DFT results

Crystal & Space group & Method & Result \\
\hline
cubic AuSbAs & P2_13, #198 & r2SCAN & average net Bader charge per Au atom -0.46 e; average net Bader charge per Sb atom 0.54 e; average net Bader charge per As atom -0.08 e \\
orthorhombic NbPdPt & Pmmm, #47 & r2SCAN & volume 15.7 A^3/atom \\
hexagonal Tb12Re5C15 & P-62m, #189 & r2SCAN & interband ε_2 at 0.5 eV 12; interband ε_2 at 0.75 eV 12; interband ε_2 at 1 eV 12; interband ε_2 at 1.25 eV 13; interband ε_2 at 1.5 eV 18; interband ε_2 at 2 eV 14 \\
orthorhombic BaBi2S4 & Cmcm, #63 & r²SCAN+rVV10 & ratio of bulk modulus to shear modulus 2.40; P-wave velocity V_P 3.97 km/s; S-wave velocity V_S 2.06 km/s; average acoustic velocity 2.30 km/s; Debye temperature (Θ_D) 228 K; κ_min 0.50 W m⁻¹ K⁻¹ \\
monoclinic C23H13NO2 & P2_1/m, #11 & r²SCAN+rVV10 & effective mass of holes in the b direction 6.7 m0; effective mass of holes at 9° to the c-axis 14 m0; hole effective mass at 9° from the normal to the bc plane 30 m0 \\
EuRh2Si2 & I4/mmm & r2SCAN & modulus of rigidity (G) 86.5 GPa; elastic modulus 210 GPa; ν 0.22; ρ 8.05 g cm⁻³; bulk modulus (K) 120 GPa; universal elastic anisotropy (A_U) 0.37 \\
monoclinic K4EuGe2Se6 & C2, #5 & r²SCAN+rVV10 & on-site magnetic moment m_Eu 6.86 Bohr magnetons \\
tetragonal PtHg2 & P4/mmm, #123 & r2SCAN & interband ε_2 at 3 eV 8.5; interband ε_2 at 5 eV 6.8 \\
TlIn5S6 & P21/m & r²SCAN+rVV10 & 3p orbital population per S atom (occupied states) 4.6; S 3p-band center vs. VBM (occupied states) -2.85 eV \\
orthorhombic Y2Ni4Zn5 & Fmmm, #69 & r2SCAN & electronic density of states at the Fermi level N(E_F) 0.51 per eV per atom \\
beta-CsBiS2 & P2_1/c, #14 & r²SCAN+rVV10 & EFG tensor eigenvalue V_zz for Cs 6.65 ×10²¹ V/m²; electric field gradient asymmetry η at the cesium nucleus 0.90; Cs quadrupolar coupling magnitude 0.552 MHz; position of the highest-frequency peak in the cesium NQR spectrum 0.108 MHz; EFG tensor eigenvalue V_zz for Bi 33.6 ×10²¹ V/m²; electric field gradient asymmetry η at the bismuth nucleus 0.84 \\
tetragonal Ba2RhPd3Ge4 & P-4m2, #115 & r2SCAN & electronic density of states at the Fermi level N(E_F) 0.59 per eV per atom \\
monoclinic Sc2Mg3Al3 & Pm, #6 & r2SCAN & Drude plasma energy ħΩ_p 3.91 eV; RMS Fermi velocity 4.78 ×10⁵ m/s; product of resistivity and mean free path 17.0 ×10⁻¹⁶ Ω m²; lowest free-carrier plasma energy 3.31 eV; largest principal plasma frequency 4.25 eV; product of bulk resistivity and mean free path (ρ_0λ) along the optimal axis 12.2 ×10⁻¹⁶ Ω m² \\
tetragonal Zn3MnSe4 & I-42m, #121 & r2SCAN & Curie-Weiss temperature θ_CW -33 K \\
monoclinic CaWO4·2H2O & C2/c, #15 & r²SCAN+rVV10 & distance between the nearest oxygen and hydrogen atoms 0.98 Å; distance between the nearest tungsten and oxygen atoms 1.77 Å; distance between the nearest calcium and oxygen atoms 2.32 Å \\
triclinic MgMo2O2(PO4)2 & P1, #1 & r²SCAN+U & magnetic transition temperature from mean-field theory (MFT) 223 K; Curie-Weiss temperature θ_CW 134 K; total magnon bandwidth W_mag 154 meV \\
defect stannite ZnGa2S4 & - & r2SCAN & in-plane (ab) hole effective mass 0.71 m0; hole effective mass along c 1.1 m0 \\
monoclinic ordered LiInTe0.5S1.5 & C2, #5 & HSE06 & calculated energy gap 2.75 eV \\
orthorhombic Pd2As & Cmc2_1, #36 & r2SCAN & unscreened intraband plasma energy 2.94 eV; smallest principal value of unscreened ħω_p 2.89 eV; energy of the lowest-lying plasmon 17.73 eV; Q_LSP (−ε′/ε″) at 633 nm 0.23; solar-weighted absorptance of an optically thick sample 39 %; T_lum (film thickness 10 nm) 24 % \\
Tb2S3 & Pnma & r2SCAN & elastic constant C11 160 GPa; elastic constant C12 51.0 GPa; elastic constant C13 66.6 GPa; elastic constant C22 166 GPa; elastic constant C23 52.9 GPa; elastic constant C33 112 GPa \\
orthorhombic MoPt2Si3 & Pmc2_1, #26 & r2SCAN & elastic constant C44 67.8 GPa; elastic constant C55 107 GPa; elastic constant C66 140 GPa \\
orthorhombic Ca2RhPdP2 & Pmc2_1, #26 & r2SCAN & volume-normalised absorption cross-section of a small spherical particle in water over 400–700 nm 15 μm²/μm³; volume-normalised absorption cross-section of a small spherical particle in water over 700–1350 nm 2.8 μm²/μm³ \\
triclinic AuN2Te & P-1, #2 & r²SCAN+rVV10 & E above hull 64 meV atom⁻¹; cohesive energy 3.98 eV/atom; ρ 5.67 g cm⁻³; formation energy with SOC 0.008 eV/atom \\
tetragonal Fe2IrPt & I4/mmm, #139 & r2SCAN & formation energy -0.27 eV/atom \\